First-principles data

- V3Rh5 (Amm2): DFT-r2SCAN closest V–Rh contact distance 2.62 angstrom, nearest-neighbour spacing d(Rh–Rh) 2.63 angstrom
- Co2Ni2Pt5 (C2/m): DFT-r2SCAN absolute value of the spin moment μ_S at the Co site (SOC included) 2.20 μB, absolute value of the spin moment μ_S at the Ni site (SOC included) 0.92 μB, absolute value of the spin moment μ_S at the Pt site (SOC included) 0.38 μB, net spin moment with SOC 7.71 μB per formula unit
- CaNpZr2O8 (Cmmm): r2SCAN shifted to the HSE06 gap static refractive index n(0) 2.09, optical permittivity ε_opt 4.36, index of refraction n for 589 nm light 2.15, optical anisotropy Δn in the long-wavelength limit 0.097, birefringence at 589 nm 0.090, Abbe coefficient 25
- MgGa2SnO6 (R3): DFT-r2SCAN mean atoms-in-molecules (AIM) charge on Mg 1.76 e, mean atoms-in-molecules (AIM) charge on Ga 1.99 e, mean atoms-in-molecules (AIM) charge on Sn 2.55 e, mean atoms-in-molecules (AIM) charge on O -1.38 e